r²SCAN predicts that Na5BiO4 (Cm) has a formation energy of -1.41 eV per atom.

r2SCAN0 predicts that sodium lutetium tetrafluoride (NaLuF4) (P3) has a formation energy of -4.06 eV per atom.